Formula & Case & Functional & Remark & Stable defect charge from VBM to CBM of amorphous InGa$_{3}$Zn$_{2}$O$_{8}$ [e] \\
\hline
a-HfO$_{2}$/a-InGa$_{3}$Zn$_{2}$O$_{8}$ interface with a nearby oxygen vacancy & depth in a-HfO$_{2}$ = 0.2 Å, relative to interface 1 & HISS & one site in one model; shallow levels aren't counted; includes a wider rearrangement of the stack; a lower structure may be missing & 2 \\